DFT results

Within rev-vdW-DF2, the band of the Si-H stretch of SiH bonded to Ge and two Si (one mode per cell) at the reacting site after the step H* + H* → H2(g) (with one atom from each of two neighbouring top atoms that aren't dimerised (SiH-H and GeH-H); each site atom also has an outer H) on H/Si(001)-(2×1) (in-plane cell area of 2.4 nm²) (remark: the product may have lower forms) is found to have a mean bond distance of the stretching bonds of 1.505 angstrom.
Within LAK on r2SCAN geometries, a Ga atom (bonded to 4 O; 3.96 Å from the defect) at an O vacancy holding two H (charge 0; as two H on metals; the missing O was bonded to 2 Ga and 1 Zn; nearest metals Ga at 1.9 Å, Zn at 2.1 Å, Ga at 2.5 Å, Ga at 3.1 Å and Zn at 3.4 Å) in amorphous InGaZnO4 (a-InGaZnO4) (remark: such values missed their lab check; a learned potential made the glass) is found to have a C_Q(⁷¹Ga) of 16.1 MHz.
Within transition-state theory on optB88-vdW//r2SCAN+rVV10, the reaction O-H* + HfCp2Me2 → O-Hf(C5H5)Me2* + CpH (HfCp2Me2 = bis(cyclopentadienyl)dimethylhafnium) at a full inhibitor layer of bis(dimethylamino)dimethylsilane (bound by SiMe2(NMe2)2 + H* → SiC4H12N* + C2H7N; 1.7 per nm²), less one molecule per cell, on amorphous HfO2 with 6.7 OH per 100 Å² of surface (surface cell area 1.19 nm², p = 10 Pa) (remark: not checked against measurements; from a constrained structure, not a true saddle; includes a rearrangement of the surface; one patch of a glass that a learned potential made; with estimated vibrations) is found to have a log10 of the site-normalized net reaction rate in s⁻¹ at 150 °C, with competing channels neglected of -10.9, a log10 of the site-normalized net reaction rate in s⁻¹ at 250 °C, with competing channels neglected of -8.3 and a log10 of the site-normalized net reaction rate in s⁻¹ at 350 °C, with competing channels neglected of -7.3.
Within PBEsol at r2SCAN's lattice, the V_O–C_Si pair in low quartz (silica) (charge +2, C1 symmetry, local vibrational mode: the 2nd highest of 2 found about its light atoms) (remark: its lab check passed, but had no case like this; further local modes may be missing) is found to have a harmonic vibrational frequency of 1477 cm^-1.